Calculated properties

formula	space group	theory	imaginary dielectric function ε_2 (interband only) at 3 eV	imaginary dielectric function ε_2 (interband only) at 5 eV
hexagonal LuCuSn	P6₃mc	DFT-r2SCAN	12	8.6